{"formula": "tetragonal VMn2Ge", "sg": "P4/mmm, No. 123", "case": "-2.4% (100) biaxial strain", "xc": "OFR2", "net spin moment [μB per atom]": 0.25}
{"formula": "Pt2FeCo", "sg": "Imm2", "xc": "r²SCAN", "remark": "doubtful: it includes the strain energy of another functional's geometry", "E_f [eV atom⁻¹]": -0.15}
{"formula": "C6HI2N3O6", "sg": "C2", "xc": "r²SCAN+D3(BJ)", "E_f [eV atom⁻¹]": -0.02}
{"formula": "monoclinic Ag2Al2GeO6", "sg": "C2/m, No. 12", "xc": "r²SCAN", "remark": "doubtful: it includes the strain energy of another functional's geometry", "E_f [eV atom⁻¹]": -2.03}
{"formula": "Hf3Cr2C4N", "sg": "R3m", "xc": "MACE-MPA-0 (machine-learned potential)", "remark": "without LO-TO splitting", "highest Γ-point phonon frequency [cm⁻¹]": 659}
{"formula": "C6H8Cl6Cu2N4", "sg": "P-1", "case": "-2.4% biaxial strain in the (001) plane, other dimensions held", "xc": "LDA", "remark": "not the ground state", "largest local spin magnetic moment μ_spin [Bohr magnetons]": 0.049}
{"formula": "Sc4BAs2", "sg": "I4/mmm", "case": "on the lattice of Sc4BSb2", "xc": "SCAN+rVV10", "average DOS within approximately ±0.2 eV of the Fermi level [states/eV per atom]": 0.693}
{"formula": "monoclinic ordered Pd4Te0.5Se0.5", "sg": "C2, No. 5", "case": "+1% (001) biaxial strain", "xc": "HSE03", "calculated band gap [eV]": 0.00}
{"formula": "PbCd2SeTe2", "sg": "P3m1", "case": "at 2 GPa", "xc": "r²SCAN", "conduction-band effective mass [mₑ]": 0.66}
{"formula": "rhombohedral Sr2AuO2I", "sg": "R-3m, No. 166", "case": "at the lattice parameters of Ba2AuO2I", "xc": "MACE-MPA-0 (machine-learned potential)", "single-crystal elastic constant C44 [GPa]": 3.98, "Poisson's ratio from the Hill-averaged bulk and shear moduli": 0.310, "longitudinal wave speed cL in a polycrystal [km/s]": 2.543, "polycrystalline shear wave velocity [km/s]": 1.334, "Debye temperature from elastic constants [K]": 143.1}
{"formula": "trigonal In4Ga2Se5S", "sg": "P3m1, No. 156", "xc": "GLLB-SC", "conduction-band effective mass [mₑ]": 0.15}
{"formula": "brookite TiO2", "sg": "Pbca", "case": "+2.25% shear strain between [001] and [010]", "xc": "Buckingham (force field)", "energy difference ΔE with respect to the unstrained lattice [meV per atom]": 2.638, "shear stress component [GPa]": 3.554}